Simulation summary

Within a hydrogen-like model (on r²SCAN's band mass), Mg on In's site in In2AlP3 in I-4m2 (remark: a hydrogen-like estimate) is found to have an acceptor level above the VBM of 0.05 eV and a min(E_T − E_V, E_C − E_T) for the deepest defect level of 0.05 eV.

LaTh31 in Pm-3m was studied in r2SCAN, where its atomic volume equals 32.2 A^3/atom.

Within r2SCAN, AgW31 in Fm-3m is found to have a B_0 of 313 GPa.

Within the study of adsorption in HSE06 (starting from r²SCAN's structures), the epsilon-vanadyl phosphate(010) surface in Cc is found to have a ΔE_ads(CO) at the HSE06 level of -0.75 eV.

Within r2SCAN, H2NV8 in C2/m is found to have a net magnetic moment μ of 0.00 Bohr magnetons per atom.

RbAsF6 in R-3 was studied in HSE06, where its calculated direct band gap equals 8.34 eV and its calculated energy gap including spin-orbit interaction equals 8.33 eV.

As3CoMn3Ru2 in Amm2 was studied in r2SCAN, where its heat of formation equals -0.34 eV atom⁻¹.

N6Zr5 in C2/m was studied in r²SCAN+rVV10, where its heat of formation equals -1.90 eV atom⁻¹.

Within r2SCAN, CeCu2Zn3 in P6/mmm is found to have a net magnetic moment μ of 0.00 Bohr magnetons per atom.

Within r2SCAN, LaN3Ta in Cm is found to have a net magnetic moment μ of 0.00 Bohr magnetons per atom.

Within r2SCAN, AsTi2 in I4/mmm is found to have an atomic volume of 15.9 A^3/atom.

A vanadium dopant on a Ge site in Ag2GeTe4Zn in I-4 was studied in the study of a defect (r²SCAN+rVV10, against HSE06's band edges), where its ΔE_f of the defect at midgap under optimal growth conditions for its formation equals 1.15 eV.

Within r²SCAN+U, Fe11Ga13O32 in P-1 is found to have an atomic volume of 10.5 A^3/atom.

Sc2B in R-3m was studied in r2SCAN, where its atomic volume equals 19.9 A^3/atom.

Within r2SCAN, BaLa2Ru in R-3m (remark: the magnetic order is undecided) is found to have a largest site-resolved magnetic moment of 0.13 μ_B, a saturation magnetic polarisation J_s of 0.01 T and an absolute value of the spin polarization at E_F of 42 %.

CrGd8Lu7O24 in P-1 was studied in r2SCAN, where its heat of formation equals -3.66 eV atom⁻¹.

Within r²SCAN+rVV10, the BeO3Sr2(001) surface in C2/c is found to have a surface formation energy of 0.80 J/m2.

Interstitial Be in wurtzite cadmium telluride was studied in r²SCAN, against HSE06's band edges, where its E_C − E_D equals 0.15 eV and its min(E_T − E_V, E_C − E_T) for the deepest defect level equals 0.15 eV.

the AgCuGeHgTe4(123) surface in I-4 was studied in r2SCAN, where its surface formation energy equals 0.34 J/m2.

Within r2SCAN, GdNi2 in Fd-3m is found to have a G of 49 GPa and a Young's modulus of 131 GPa.

Within r2SCAN, B4Ta2Zr in Immm is found to have a B_0 of 278 GPa.

Within r²SCAN for the defects, against the other code's G0W0 band edges, NaCuO2 in C2/m is found to have a p-type doping limit above the G0W0 VBM of -0.05 eV and an n-type doping limit below the G0W0 CBM of -0.87 eV.

Within r²SCAN+rVV10, the S3V(10-1) surface in P2_1/m is found to have a surface formation energy of 0.35 J/m2.

Within r2SCAN, Ba24Bi15PaO64 in R3m is found to have a mass density of 6.59 g cm⁻³, an energy above the lowest-energy combination of other phases of 115 meV per atom and an E_coh of 4.61 eV atom⁻¹.

Within r2SCAN, interstitial S in Nb4O5 in P4_2/nmc is found to have a V(host + one S atom) − V(host) of 19.0 Å3 and a M_tot(host cell + one S atom) − M_tot(host cell) of 0.46 μ_B.

the Ge2LaMg6(001) surface in C2/m was studied in RPBE, where its RPBE ΔE_ads(*Cl) equals -2.078 eV.

As2Bi4Se3 in P-3m1 was studied in r²SCAN+rVV10, where its net magnetic moment μ equals 0.00 Bohr magnetons per atom.

Within r2SCAN, Na3PtIn3O8 in C2/m is found to have an atomic volume of 12.9 A^3/atom.

the Co6MnTi5(001) surface in Immm (slab: large) was studied in RPBE, where its RPBE ΔE_ads(*O) equals -2.259 eV.

Within the study of adsorption in HSE06+D4 (starting from r²SCAN+rVV10's structures), the zircon-type hafnium silicate(100) surface is found to have an E_ads of CO (HSE06+D4) of -0.55 eV.

Within the study of doping limits (r²SCAN+rVV10, against HSE06's band edges), K2Se3 in Cmc21 is found to have a p-type doping limit above the VBM of -0.50 eV.

Bi7Lu8O32Ta in C2 was studied in HSE06, where its atomic volume equals 12.5 A^3/atom.